Computed values

NpCl3 (P6_3/m) (+1% uniaxial strain along [0001]) was studied in HSE06, where its onset of strong absorption (10 per μm) equals 3.306 eV, its reflectance at 589 nm equals 15.35 %, its refractive index at 589 nm equals 2.289, its extinction coefficient at 589 nm equals 0.000, its refractive index at 193 nm equals 2.276 and its extinction coefficient at 193 nm equals 0.315.